1. monoclinic NaAsTe<sub>2</sub> (C2): r²SCAN+rVV10 E<sub>form</sub> -0.42 eV atom⁻¹
2. trigonal Co<sub>2</sub>Ga<sub>3</sub> (P-3m1): r2SCAN meta-GGA E<sub>form</sub> -0.16 eV atom⁻¹
3. CuCl2 (P-1): r²SCAN+rVV10 E<sub>form</sub> -0.73 eV atom⁻¹; vs experiment: CuCl2 (C2/m): formation enthalpy = -220.1 kJ/mol (298 K)
4. orthorhombic La<sub>2</sub>GeSi<sub>2</sub> (Cmcm): r2SCAN meta-GGA E<sub>form</sub> -0.78 eV atom⁻¹
5. monoclinic Gd<sub>2</sub>Ni<sub>2</sub>O<sub>5</sub> (C2/c): r2SCAN meta-GGA E<sub>form</sub> -2.50 eV atom⁻¹
6. cubic Mo<sub>3</sub>Al<sub>2</sub>C (P4<sub>1</sub>32): r2SCAN meta-GGA E<sub>form</sub> -0.20 eV atom⁻¹
7. monoclinic LiHf<sub>4</sub>Te<sub>8</sub> (C2/m): r2SCAN meta-GGA E<sub>form</sub> -1.02 eV atom⁻¹
8. Ti2V2O7 (C2/m): r²SCAN+U E<sub>form</sub> -2.86 eV atom⁻¹
9. hexagonal ScNbN<sub>2</sub> (P6<sub>3</sub>/mmc): r2SCAN meta-GGA E<sub>form</sub> -1.88 eV atom⁻¹
10. La<sub>3</sub>Al<sub>5</sub>O<sub>12</sub> garnet: r2SCAN meta-GGA E<sub>form</sub> -3.47 eV atom⁻¹
11. tetragonal NdCdAsO (P4/nmm): r²SCAN+rVV10 E<sub>form</sub> -1.96 eV atom⁻¹
12. trigonal Sb<sub>4</sub>As<sub>2</sub>Se<sub>3</sub> (P-3m1): r²SCAN+rVV10 E<sub>form</sub> -0.14 eV atom⁻¹
13. orthorhombic La<sub>2</sub>YIr (Pnma): GGA-PBEsol E<sub>form</sub> -0.45 eV atom⁻¹
14. orthorhombic MgV<sub>4</sub>O<sub>10</sub> (Amm2): HSE06 hybrid DFT E<sub>form</sub> -2.53 eV atom⁻¹
15. MnCo5Ga6 (P4/mmm): r2SCAN meta-GGA E<sub>form</sub> -0.18 eV atom⁻¹
16. triclinic CuWO<sub>4</sub> (P-1): r²SCAN+U E<sub>form</sub> -1.74 eV atom⁻¹; vs experiment: formation enthalpy = -1105 kJ/mol (298 K)